First-principles data

compound, system, theory, remark, reactive adsorption energy relative to the gas-phase molecule (negative = exothermic) [eV]
"SiMe3(OMe) adsorbed on bare cubic TaN(100), distorted", "coverage 0.65 per nm², reacted: split into SiC3H9 (on N) and CH3O (on Ta), 1 Si-O bond opened", r2SCAN+rVV10, "this method missed its lab check; the thin slab distorts; the surface is metastable, as it has a lower form; other products may be lower", -1.75
SiH3(NEt2) adsorbed on bare Ir(111), "coverage 0.98 per nm², reacted: split into SiC4H10N (on Ir) and 3 × H (on Ir), 3 Si-H bonds opened", rev-vdW-DF2, the same calculation in r2SCAN+rVV10 missed its lab check, -3.76
AlCl3 on the hydroxylated (001) facet of monoclinic-phase HfO2 bearing 7.6 bridging OH nm⁻², "coverage 0.95 per nm², reacted: split into AlCl2 (on Hf and O) and Cl (on Hf), 1 Al-Cl bond opened", ωB97M-V//r2SCAN+rVV10, "not checked against measurements; counts from the monomer, though the vapour can be largely dimers; other products may be lower", -3.43
"AlEt3 adsorbed on Mo(110), with half a layer of O in threefold hollows (2×1)", "coverage 0.89 per nm², reacted: split into AlC4H10 (on O) and C2H5 (on Mo), 1 Al-C bond opened", rev-vdW-DF2, "not checked against measurements; counts from the monomer, though the vapour can be largely dimers; other products may be lower", -2.60
SiHCl3 adsorbed on bare Cu(111), "coverage 1.14 per nm², reacted: split into SiHCl2 (on Cu) and Cl (on Cu), 1 Si-Cl bond opened", rev-vdW-DF2, the same calculation in r2SCAN+rVV10 missed its lab check; other products may be lower, -0.91
HCl adsorbed on bare Rh(111), "coverage 1.01 per nm², reacted: split into Cl (on Rh) and H (on Rh), 1 Cl-H bond opened", RPBE, the same calculation in r2SCAN+rVV10 missed its lab check; other products may be lower, -1.19
"AlMe2Cl adsorbed on InP(100)-(2×2), ending in P dimers with one H each", "coverage 0.72 per nm², reacted: split into AlCH3Cl (on P) and CH3 (on P), 1 Al-C bond opened", r2SCAN+rVV10, "not checked against measurements; counts from the monomer, though the vapour can be largely dimers; other products may be lower", -2.14
HfCl4/fluorinated w-ZnO(10-10) (11.9 F nm⁻²), "coverage 0.75 per nm², reacted: split into HfCl3 (on F, O and Zn) and Cl (on Zn), 1 Hf-Cl bond opened", RPBE-D3//r2SCAN+rVV10, "not checked against measurements; the surface is metastable, as it has a lower form; other products may be lower", -1.62